Relaxed structures from a DFT study of Cd on Ga's site at the threading edge (a-type) dislocation in GaN (P63mc)

They can include metastable forms and reference structures, such as a clean host or a free molecule. Learned potentials proposed many of the starting structures, and made any amorphous part.

The defect in the perfect supercell (CdGa335N336, net moment 1 μB), relaxed in r2SCAN:
672
Lattice="17.5099 -19.2996 0 20.6935 19.2996 0 0 0 10.3674" pbc="T T T"
Cd 17.509 -17.481 0.003
N 15.916 -14.704 1.948
N 19.103 -14.704 1.948
N 22.293 -14.704 1.946
N 11.138 -11.947 1.948
N 14.32 -11.945 1.948
N 17.51 -11.947 1.945
N 20.7 -11.945 1.948
N 23.882 -11.947 1.948
N 9.549 -9.19 1.948
N 12.732 -9.19 1.948
N 15.918 -9.191 1.948
N 19.103 -9.191 1.948
N 22.288 -9.189 1.948
N 25.471 -9.19 1.948
N 7.96 -6.434 1.949
N 11.143 -6.434 1.948
N 14.327 -6.434 1.948
N 17.51 -6.434 1.948
N 20.694 -6.434 1.948
N 23.877 -6.433 1.948
N 27.06 -6.434 1.948
N 30.243 -6.434 1.949
N 6.37 -3.678 1.949
N 9.554 -3.677 1.948
N 12.737 -3.677 1.948
N 15.919 -3.677 1.948
N 19.102 -3.677 1.948
N 22.284 -3.677 1.948
N 25.467 -3.677 1.948
N 28.649 -3.677 1.948
N 31.832 -3.678 1.949
N 4.783 -0.921 1.946
N 7.965 -0.92 1.948
N 11.147 -0.92 1.948
N 14.329 -0.92 1.948
N 17.511 -0.92 1.948
N 20.692 -0.919 1.948
N 23.874 -0.919 1.948
N 27.056 -0.919 1.948
N 30.238 -0.919 1.948
N 33.42 -0.921 1.946
N 3.195 1.834 1.949
N 6.382 1.84 1.949
N 9.56 1.839 1.948
N 12.74 1.838 1.948
N 15.921 1.838 1.948
N 19.101 1.838 1.948
N 22.282 1.838 1.948
N 25.463 1.839 1.948
N 28.643 1.839 1.949
N 31.821 1.84 1.949
N 35.008 1.834 1.949
N 7.966 4.597 1.948
N 11.148 4.596 1.948
N 14.329 4.596 1.948
N 17.511 4.596 1.948
N 20.692 4.596 1.948
N 23.873 4.596 1.948
N 27.055 4.596 1.948
N 30.237 4.597 1.948
N 33.42 4.596 1.946
N 9.555 7.353 1.948
N 12.737 7.353 1.948
N 15.919 7.353 1.949
N 19.101 7.353 1.949
N 22.283 7.353 1.949
N 25.466 7.353 1.949
N 28.648 7.353 1.948
N 11.144 10.109 1.948
N 14.326 10.108 1.949
N 17.51 10.11 1.949
N 20.693 10.11 1.949
N 23.876 10.11 1.949
N 27.059 10.109 1.949
N 15.916 12.864 1.949
N 19.101 12.866 1.949
N 22.285 12.866 1.949
N 25.47 12.864 1.949
N 20.693 15.624 1.948
N 1.598 -0.92 1.951
N 36.604 -0.92 1.95
N 17.506 15.618 1.95
N 23.88 15.617 1.95
N 17.51 -17.468 2.167
Ga 14.321 -15.627 2.58
Ga 17.51 -15.616 2.621
Ga 20.698 -15.627 2.58
Ga 12.729 -12.868 2.587
Ga 15.915 -12.864 2.584
Ga 19.105 -12.864 2.584
Ga 22.29 -12.868 2.587
Ga 11.14 -10.109 2.587
Ga 14.324 -10.108 2.587
Ga 17.51 -10.11 2.586
Ga 20.696 -10.108 2.587
Ga 23.88 -10.109 2.587
Ga 27.062 -10.109 2.587
Ga 9.551 -7.353 2.587
Ga 12.734 -7.352 2.587
Ga 15.918 -7.353 2.587
Ga 19.102 -7.353 2.587
Ga 22.286 -7.352 2.587
Ga 25.469 -7.352 2.587
Ga 28.652 -7.353 2.587
Ga 4.779 -4.597 2.589
Ga 7.962 -4.596 2.587
Ga 11.144 -4.595 2.587
Ga 14.328 -4.596 2.587
Ga 17.511 -4.596 2.587
Ga 20.693 -4.596 2.587
Ga 23.876 -4.595 2.587
Ga 27.059 -4.596 2.587
Ga 30.241 -4.596 2.587
Ga 3.19 -1.84 2.585
Ga 6.373 -1.839 2.587
Ga 9.555 -1.839 2.587
Ga 12.738 -1.839 2.587
Ga 15.92 -1.839 2.587
Ga 19.102 -1.839 2.587
Ga 22.284 -1.839 2.587
Ga 25.466 -1.839 2.587
Ga 28.648 -1.839 2.587
Ga 31.83 -1.839 2.587
Ga 35.013 -1.84 2.585
Ga 1.606 0.916 2.623
Ga 4.788 0.918 2.584
Ga 7.969 0.918 2.588
Ga 11.149 0.918 2.587
Ga 14.33 0.918 2.587
Ga 17.511 0.918 2.587
Ga 20.692 0.919 2.587
Ga 23.873 0.919 2.587
Ga 27.054 0.919 2.587
Ga 30.234 0.918 2.588
Ga 33.415 0.918 2.585
Ga 36.597 0.917 2.623
Ga 6.374 3.676 2.587
Ga 9.557 3.676 2.587
Ga 12.738 3.676 2.587
Ga 15.92 3.676 2.587
Ga 19.101 3.676 2.587
Ga 22.283 3.676 2.587
Ga 25.464 3.676 2.587
Ga 28.646 3.677 2.587
Ga 31.829 3.676 2.587
Ga 7.964 6.433 2.587
Ga 11.146 6.433 2.587
Ga 14.328 6.433 2.587
Ga 17.51 6.434 2.587
Ga 20.692 6.434 2.587
Ga 23.874 6.434 2.587
Ga 27.057 6.434 2.587
Ga 30.24 6.433 2.587
Ga 12.735 9.19 2.587
Ga 15.918 9.191 2.587
Ga 19.101 9.191 2.588
Ga 22.284 9.191 2.588
Ga 25.467 9.191 2.587
Ga 28.651 9.19 2.587
Ga 14.324 11.946 2.588
Ga 17.509 11.948 2.588
Ga 20.693 11.948 2.588
Ga 23.877 11.948 2.588
Ga 27.061 11.946 2.588
Ga 15.914 14.702 2.588
Ga 19.101 14.706 2.588
Ga 22.285 14.706 2.588
Ga 20.693 17.467 2.582
N 14.318 -15.621 4.531
N 20.702 -15.621 4.531
N 12.73 -12.865 4.54
N 15.914 -12.859 4.536
N 19.106 -12.859 4.536
N 22.29 -12.865 4.539
N 11.141 -10.109 4.54
N 14.324 -10.107 4.54
N 17.51 -10.109 4.54
N 20.696 -10.107 4.54
N 23.879 -10.109 4.54
N 27.062 -10.109 4.54
N 9.551 -7.353 4.54
N 12.734 -7.352 4.54
N 15.918 -7.353 4.54
N 19.102 -7.353 4.54
N 22.286 -7.352 4.54
N 25.469 -7.352 4.54
N 28.652 -7.353 4.54
N 4.779 -4.598 4.541
N 7.962 -4.596 4.54
N 11.145 -4.596 4.54
N 14.328 -4.596 4.54
N 17.51 -4.596 4.54
N 20.693 -4.596 4.54
N 23.876 -4.596 4.54
N 27.058 -4.596 4.54
N 30.241 -4.596 4.54
N 3.192 -1.844 4.538
N 6.373 -1.84 4.54
N 9.556 -1.839 4.54
N 12.738 -1.839 4.54
N 15.92 -1.839 4.54
N 19.102 -1.839 4.54
N 22.283 -1.839 4.54
N 25.465 -1.839 4.54
N 28.647 -1.839 4.54
N 31.83 -1.84 4.54
N 35.01 -1.844 4.538
N 4.791 0.917 4.536
N 7.97 0.918 4.54
N 11.149 0.918 4.54
N 14.33 0.918 4.54
N 17.511 0.918 4.54
N 20.692 0.918 4.54
N 23.873 0.918 4.54
N 27.054 0.918 4.54
N 30.233 0.918 4.54
N 33.412 0.917 4.536
N 6.374 3.677 4.539
N 9.557 3.676 4.54
N 12.738 3.676 4.54
N 15.92 3.676 4.54
N 19.102 3.676 4.54
N 22.283 3.676 4.54
N 25.465 3.676 4.54
N 28.646 3.677 4.54
N 31.829 3.677 4.54
N 7.963 6.434 4.54
N 11.145 6.433 4.54
N 14.328 6.433 4.54
N 17.51 6.433 4.54
N 20.692 6.434 4.54
N 23.875 6.434 4.54
N 27.057 6.434 4.54
N 30.24 6.434 4.54
N 12.735 9.19 4.54
N 15.918 9.19 4.541
N 19.101 9.191 4.541
N 22.284 9.191 4.541
N 25.467 9.191 4.541
N 28.651 9.19 4.54
N 14.324 11.946 4.541
N 17.509 11.947 4.541
N 20.693 11.948 4.541
N 23.877 11.947 4.541
N 27.062 11.946 4.541
N 15.913 14.701 4.541
N 19.1 14.704 4.541
N 22.286 14.704 4.541
N 20.693 17.46 4.535
N 17.51 -15.603 4.575
N 1.614 0.909 4.578
N 36.589 0.909 4.577
Ga 17.51 -17.466 5.169
Ga 15.904 -14.698 5.175
Ga 19.115 -14.698 5.175
Ga 22.291 -14.705 5.177
Ga 11.138 -11.947 5.178
Ga 14.322 -11.945 5.177
Ga 17.51 -11.949 5.177
Ga 20.698 -11.945 5.177
Ga 23.881 -11.947 5.178
Ga 9.549 -9.19 5.179
Ga 12.732 -9.189 5.178
Ga 15.918 -9.191 5.178
Ga 19.102 -9.191 5.178
Ga 22.288 -9.189 5.178
Ga 25.471 -9.19 5.179
Ga 7.959 -6.434 5.179
Ga 11.143 -6.433 5.179
Ga 14.327 -6.434 5.178
Ga 17.51 -6.434 5.178
Ga 20.694 -6.434 5.178
Ga 23.878 -6.433 5.179
Ga 27.06 -6.433 5.179
Ga 30.243 -6.434 5.179
Ga 6.37 -3.677 5.179
Ga 9.553 -3.677 5.179
Ga 12.736 -3.677 5.179
Ga 15.919 -3.677 5.179
Ga 19.102 -3.677 5.179
Ga 22.284 -3.677 5.179
Ga 25.467 -3.676 5.179
Ga 28.65 -3.677 5.179
Ga 31.832 -3.677 5.179
Ga 1.597 -0.931 5.18
Ga 4.78 -0.919 5.179
Ga 7.964 -0.92 5.179
Ga 11.147 -0.92 5.179
Ga 14.329 -0.92 5.179
Ga 17.511 -0.92 5.179
Ga 20.693 -0.919 5.179
Ga 23.874 -0.919 5.179
Ga 27.056 -0.919 5.179
Ga 30.239 -0.92 5.179
Ga 33.422 -0.919 5.179
Ga 36.606 -0.931 5.18
Ga 3.203 1.841 5.178
Ga 6.378 1.838 5.177
Ga 9.559 1.838 5.178
Ga 12.739 1.838 5.179
Ga 15.92 1.838 5.179
Ga 19.102 1.838 5.179
Ga 22.283 1.838 5.179
Ga 25.464 1.838 5.179
Ga 28.644 1.838 5.179
Ga 31.825 1.838 5.178
Ga 35 1.841 5.178
Ga 7.965 4.596 5.178
Ga 11.147 4.595 5.179
Ga 14.329 4.595 5.179
Ga 17.511 4.596 5.179
Ga 20.692 4.596 5.179
Ga 23.874 4.596 5.179
Ga 27.056 4.596 5.179
Ga 30.238 4.595 5.178
Ga 33.422 4.595 5.177
Ga 9.554 7.353 5.179
Ga 12.736 7.352 5.179
Ga 15.919 7.353 5.179
Ga 19.101 7.353 5.179
Ga 22.284 7.353 5.179
Ga 25.466 7.353 5.179
Ga 28.649 7.352 5.179
Ga 11.144 10.109 5.179
Ga 14.326 10.109 5.179
Ga 17.51 10.11 5.179
Ga 20.693 10.11 5.179
Ga 23.876 10.11 5.179
Ga 27.059 10.109 5.179
Ga 15.916 12.865 5.179
Ga 19.101 12.867 5.179
Ga 22.285 12.867 5.179
Ga 25.47 12.865 5.179
Ga 17.506 15.621 5.179
Ga 20.693 15.625 5.179
Ga 23.881 15.621 5.179
N 17.51 -17.463 7.143
N 15.896 -14.694 7.119
N 19.123 -14.694 7.119
N 22.296 -14.701 7.131
N 11.137 -11.945 7.132
N 14.32 -11.943 7.13
N 17.51 -11.949 7.132
N 20.7 -11.943 7.13
N 23.883 -11.945 7.131
N 9.549 -9.19 7.132
N 12.732 -9.189 7.132
N 15.918 -9.191 7.132
N 19.102 -9.191 7.132
N 22.288 -9.189 7.132
N 25.471 -9.19 7.132
N 7.959 -6.434 7.132
N 11.143 -6.433 7.132
N 14.327 -6.434 7.132
N 17.51 -6.434 7.132
N 20.694 -6.434 7.132
N 23.878 -6.433 7.132
N 27.06 -6.433 7.132
N 30.243 -6.434 7.132
N 6.37 -3.678 7.132
N 9.553 -3.677 7.132
N 12.737 -3.677 7.132
N 15.919 -3.677 7.132
N 19.102 -3.677 7.132
N 22.284 -3.677 7.132
N 25.467 -3.676 7.132
N 28.649 -3.677 7.132
N 31.832 -3.677 7.132
N 1.595 -0.939 7.124
N 4.78 -0.919 7.133
N 7.965 -0.92 7.132
N 11.147 -0.92 7.132
N 14.329 -0.92 7.132
N 17.511 -0.92 7.132
N 20.692 -0.919 7.132
N 23.874 -0.919 7.132
N 27.056 -0.919 7.132
N 30.238 -0.92 7.132
N 33.423 -0.919 7.133
N 36.608 -0.939 7.123
N 3.212 1.849 7.119
N 6.382 1.839 7.129
N 9.561 1.839 7.131
N 12.74 1.838 7.132
N 15.921 1.838 7.132
N 19.102 1.838 7.132
N 22.282 1.838 7.132
N 25.463 1.839 7.132
N 28.642 1.839 7.131
N 31.821 1.839 7.129
N 34.992 1.849 7.119
N 7.967 4.597 7.131
N 11.148 4.596 7.132
N 14.329 4.596 7.132
N 17.511 4.596 7.132
N 20.692 4.596 7.132
N 23.873 4.596 7.132
N 27.054 4.596 7.132
N 30.236 4.597 7.131
N 33.417 4.599 7.131
N 9.555 7.353 7.132
N 12.737 7.353 7.132
N 15.919 7.353 7.132
N 19.101 7.353 7.132
N 22.283 7.353 7.132
N 25.465 7.353 7.132
N 28.648 7.353 7.132
N 11.144 10.11 7.132
N 14.326 10.108 7.132
N 17.51 10.109 7.133
N 20.693 10.11 7.133
N 23.876 10.11 7.133
N 27.059 10.109 7.132
N 15.916 12.864 7.132
N 19.101 12.866 7.133
N 22.285 12.866 7.133
N 25.47 12.864 7.132
N 17.505 15.618 7.132
N 20.693 15.621 7.134
N 23.881 15.618 7.132
Ga 17.51 -15.598 7.727
Ga 1.623 0.91 7.744
Ga 36.58 0.91 7.744
Ga 14.316 -15.623 7.769
Ga 20.703 -15.623 7.769
Ga 12.728 -12.865 7.769
Ga 15.912 -12.863 7.769
Ga 19.108 -12.863 7.768
Ga 22.291 -12.865 7.769
Ga 11.14 -10.109 7.77
Ga 14.323 -10.107 7.769
Ga 17.51 -10.11 7.769
Ga 20.697 -10.107 7.769
Ga 23.88 -10.108 7.77
Ga 27.063 -10.109 7.77
Ga 9.551 -7.352 7.771
Ga 12.734 -7.351 7.77
Ga 15.918 -7.353 7.77
Ga 19.102 -7.353 7.77
Ga 22.286 -7.351 7.77
Ga 25.469 -7.352 7.771
Ga 28.652 -7.352 7.771
Ga 4.779 -4.598 7.771
Ga 7.962 -4.596 7.771
Ga 11.145 -4.595 7.771
Ga 14.328 -4.596 7.77
Ga 17.511 -4.596 7.77
Ga 20.693 -4.596 7.77
Ga 23.876 -4.595 7.771
Ga 27.059 -4.596 7.771
Ga 30.241 -4.596 7.771
Ga 3.19 -1.842 7.774
Ga 6.372 -1.838 7.77
Ga 9.555 -1.839 7.771
Ga 12.738 -1.839 7.771
Ga 15.92 -1.839 7.771
Ga 19.102 -1.839 7.771
Ga 22.283 -1.839 7.771
Ga 25.466 -1.839 7.771
Ga 28.648 -1.839 7.771
Ga 31.831 -1.838 7.77
Ga 35.013 -1.842 7.774
Ga 4.79 0.921 7.773
Ga 7.97 0.919 7.77
Ga 11.15 0.918 7.77
Ga 14.33 0.918 7.771
Ga 17.511 0.918 7.771
Ga 20.692 0.919 7.771
Ga 23.873 0.919 7.771
Ga 27.053 0.919 7.771
Ga 30.233 0.919 7.77
Ga 33.413 0.921 7.773
Ga 6.376 3.676 7.769
Ga 9.557 3.676 7.77
Ga 12.739 3.676 7.771
Ga 15.92 3.676 7.771
Ga 19.101 3.676 7.771
Ga 22.283 3.676 7.771
Ga 25.464 3.676 7.771
Ga 28.645 3.676 7.77
Ga 31.827 3.676 7.769
Ga 7.964 6.434 7.77
Ga 11.146 6.433 7.77
Ga 14.328 6.433 7.771
Ga 17.51 6.434 7.771
Ga 20.692 6.434 7.771
Ga 23.874 6.434 7.771
Ga 27.057 6.434 7.771
Ga 30.239 6.434 7.77
Ga 12.735 9.19 7.771
Ga 15.918 9.19 7.771
Ga 19.101 9.191 7.771
Ga 22.284 9.191 7.771
Ga 25.467 9.191 7.771
Ga 28.65 9.19 7.771
Ga 14.324 11.946 7.771
Ga 17.509 11.947 7.771
Ga 20.693 11.948 7.771
Ga 23.877 11.947 7.771
Ga 27.061 11.946 7.771
Ga 15.914 14.702 7.771
Ga 19.1 14.705 7.771
Ga 22.286 14.705 7.771
Ga 20.693 17.463 7.775
N 17.51 -15.411 9.636
N 1.786 0.825 9.645
N 36.416 0.826 9.645
N 14.314 -15.623 9.726
N 20.705 -15.623 9.725
N 12.726 -12.864 9.723
N 22.293 -12.864 9.723
N 15.903 -12.838 9.722
N 19.117 -12.838 9.722
N 11.14 -10.108 9.724
N 14.322 -10.101 9.722
N 17.51 -10.106 9.722
N 20.698 -10.101 9.722
N 23.88 -10.108 9.724
N 27.063 -10.109 9.724
N 9.552 -7.353 9.724
N 12.734 -7.35 9.723
N 15.919 -7.352 9.723
N 19.102 -7.352 9.723
N 22.286 -7.35 9.723
N 25.469 -7.352 9.724
N 28.651 -7.353 9.724
N 4.785 -4.605 9.724
N 7.964 -4.598 9.724
N 11.146 -4.596 9.724
N 14.328 -4.596 9.724
N 17.511 -4.596 9.724
N 20.693 -4.596 9.724
N 23.875 -4.595 9.724
N 27.057 -4.596 9.724
N 30.239 -4.598 9.724
N 3.21 -1.868 9.725
N 34.993 -1.867 9.725
N 6.381 -1.844 9.723
N 9.559 -1.841 9.723
N 12.74 -1.84 9.724
N 15.92 -1.84 9.724
N 19.102 -1.839 9.724
N 22.283 -1.839 9.724
N 25.464 -1.839 9.724
N 28.644 -1.841 9.724
N 31.822 -1.844 9.723
N 4.834 0.916 9.723
N 7.985 0.917 9.722
N 11.155 0.917 9.723
N 14.332 0.918 9.724
N 17.511 0.918 9.724
N 20.692 0.918 9.724
N 23.871 0.918 9.724
N 27.048 0.918 9.723
N 30.218 0.917 9.723
N 33.369 0.916 9.724
N 6.381 3.678 9.722
N 9.559 3.677 9.723
N 12.74 3.676 9.724
N 15.92 3.676 9.724
N 19.101 3.676 9.724
N 22.282 3.676 9.724
N 25.463 3.676 9.724
N 28.643 3.677 9.724
N 31.822 3.678 9.723
N 7.965 6.435 9.723
N 11.146 6.434 9.723
N 14.328 6.433 9.724
N 17.51 6.433 9.724
N 20.692 6.433 9.724
N 23.874 6.434 9.724
N 27.056 6.434 9.724
N 30.238 6.435 9.723
N 12.735 9.189 9.724
N 15.918 9.19 9.724
N 19.101 9.19 9.724
N 22.284 9.19 9.724
N 25.467 9.19 9.724
N 28.651 9.19 9.724
N 14.323 11.944 9.724
N 17.509 11.946 9.725
N 20.693 11.946 9.724
N 23.877 11.946 9.725
N 27.063 11.944 9.724
N 15.908 14.694 9.724
N 19.1 14.702 9.725
N 22.286 14.702 9.725
N 20.693 17.465 9.729
Ga 15.894 -14.682 10.364
Ga 19.125 -14.683 10.364
Ga 22.298 -14.704 10.361
Ga 11.135 -11.947 10.362
Ga 14.31 -11.936 10.364
Ga 17.51 -11.944 10.36
Ga 20.71 -11.936 10.364
Ga 23.885 -11.946 10.362
Ga 9.548 -9.19 10.363
Ga 12.729 -9.186 10.363
Ga 15.917 -9.189 10.362
Ga 19.103 -9.189 10.362
Ga 22.291 -9.186 10.363
Ga 25.472 -9.19 10.362
Ga 7.96 -6.435 10.363
Ga 11.142 -6.433 10.363
Ga 14.327 -6.433 10.362
Ga 17.51 -6.434 10.362
Ga 20.694 -6.433 10.362
Ga 23.878 -6.432 10.363
Ga 27.06 -6.434 10.363
Ga 30.242 -6.435 10.363
Ga 6.373 -3.679 10.363
Ga 9.554 -3.677 10.362
Ga 12.737 -3.677 10.362
Ga 15.919 -3.677 10.362
Ga 19.102 -3.677 10.362
Ga 22.284 -3.677 10.362
Ga 25.467 -3.676 10.362
Ga 28.648 -3.677 10.362
Ga 31.83 -3.679 10.363
Ga 1.617 -0.938 10.363
Ga 4.789 -0.922 10.359
Ga 7.969 -0.92 10.362
Ga 11.149 -0.92 10.362
Ga 14.33 -0.92 10.362
Ga 17.511 -0.92 10.362
Ga 20.692 -0.919 10.362
Ga 23.874 -0.919 10.363
Ga 27.054 -0.919 10.362
Ga 30.234 -0.92 10.362
Ga 33.413 -0.922 10.359
Ga 36.585 -0.938 10.363
Ga 3.235 1.824 10.359
Ga 6.4 1.84 10.364
Ga 9.567 1.838 10.363
Ga 12.742 1.838 10.363
Ga 15.921 1.838 10.363
Ga 19.102 1.838 10.363
Ga 22.282 1.838 10.363
Ga 25.461 1.838 10.363
Ga 28.636 1.839 10.363
Ga 31.803 1.84 10.364
Ga 34.968 1.825 10.36
Ga 7.969 4.598 10.362
Ga 11.149 4.596 10.362
Ga 14.33 4.596 10.363
Ga 17.511 4.596 10.363
Ga 20.692 4.596 10.363
Ga 23.873 4.596 10.363
Ga 27.054 4.596 10.363
Ga 30.234 4.597 10.362
Ga 33.415 4.595 10.361
Ga 9.556 7.353 10.362
Ga 12.737 7.352 10.363
Ga 15.919 7.352 10.363
Ga 19.101 7.353 10.363
Ga 22.283 7.353 10.363
Ga 25.465 7.353 10.363
Ga 28.647 7.353 10.363
Ga 11.144 10.109 10.363
Ga 14.326 10.107 10.363
Ga 17.51 10.109 10.363
Ga 20.693 10.109 10.363
Ga 23.875 10.109 10.363
Ga 27.06 10.108 10.363
Ga 15.914 12.86 10.364
Ga 19.102 12.865 10.363
Ga 22.284 12.865 10.363
Ga 25.472 12.86 10.364
Ga 17.5 15.607 10.366
Ga 20.693 15.624 10.363
Ga 23.886 15.606 10.366
